First-principles data

Ca2 P3 Pd2 Pt2 (space group I4̄m2) was studied in PET-MAD-S 1.6 (machine-learned potential), where its lowest zone-center optical phonon frequency (negative if imaginary) equals 59.53 cm⁻¹. strontium uranate (SrUO₄) (space group R3̄m) was studied in HSE, where its calculated electronic band gap equals 3.64 eV. Within DD-r2SCANH, Cu1 S1 Te1 Y1 (space group P2₁/c) is found to have a calculated electronic band gap of 1.19 eV. A (101̄0)-oriented surface of Fe1 Pt3 (space group P6₃/mmc) (d_slab = 9.5 Å) was studied in GGA-PBEsol, where its magnetic moment equals 1.05 μB per atom.